First-principles data

At the r²SCAN level, Ga_Si–Cl_C in 4H-SiC (4H polytype, charge 0, on the Si site with 4 C at 1.89 to 1.90 Å and the C site with 4 Si at 1.88 to 1.90 Å, atom: Ga with 3 C at 1.93 to 1.94 Å and 1 Cl at 2.35 Å, part of the defect) shows a Ga Bader charge q (ground state) of 1.26 e. At the r2SCAN on r2SCAN+rVV10 geometries level, a surface Ga atom (bonded to 3 O, and to Cl of the adsorbate; 0.2 Å below the adsorbate-free surface's top heavy atom) beside intact adsorbed HfCl4 on bare (010)-oriented β-Ga2O3 surface (adsorbate coverage of 0.73 per nm²) (remark: the surface is metastable, as it has a lower form; at best metastable, as a reacted form is lower; a bond of the surface opens) shows a ground-state QTAIM charge of Ga of 1.82 e and a Bader charge on core-ionised Ga, counting the hole's positive charge of 2.18 e. According to r²SCAN, amorphous Ni50Ta50 with one added Ga atom (initially placed in the largest voids and relaxed, averaged over sites) (remark: a learned potential made the glass) has an electrons lost by Ga at its resting site (Bader analysis) of -0.36 e, a Ga Bader volume at the local minimum of 14.5 Å³, a Ga magnetic moment at the energy minimum of 0 μB and a nearest-neighbor distance of Ga in the relaxed structure of 2.35 Å. At the r²SCAN level, Ga_N in Ta4N3 (space group I4/mmm) (ordered-vacancy NaCl-type structure, most stable of the symmetry-inequivalent sites) shows a partial charge on gallium from Bader analysis of -1.27 e, a local magnetic moment on Ga of 0 μB, an Ω_rel of 13.4 Å³, a d_min(Ga-Ta) of 2.40 Å and a d_min(Ga-N) of 3.11 Å. According to r2SCAN on r2SCAN+rVV10 geometries, a Ga atom (bonded to 3 C, and to O of the surface) of intact adsorbed GaMe3 on clean (-111) face of ZrO2 in the monoclinic phase (adsorbate coverage of 0.75 per nm²) has a ground-state QTAIM charge of Ga of 1.34 e, a Bader charge on core-ionised Ga, counting the hole's positive charge of 1.63 e and an adsorbate Bader electron gain in the core-hole state (overstates charge transfer) of 0.19. At the r²SCAN level, O on Sb's site in zinc-blende GaSb (space group F-43m) (charge +1) shows an average net Bader charge of 3 gallium atoms at a distance of 2.0 Å from the defect centre of 0.65 e, an average net Bader charge of 3 antimony atoms at a distance of 3.8 Å from the defect centre of -0.31 e, a net Bader charge of one gallium atom located 3.9 Å from the centre of the defect of 0.32 e, an average net Bader charge of 6 antimony atoms at a distance of 4.2 Å from the defect centre of -0.32 e, an average net Bader charge of 2 gallium atoms at a distance of 4.6 Å from the defect centre of 0.31 e and an average net Bader charge of 3 antimony atoms at a distance of 5.0 Å from the defect centre of -0.31 e.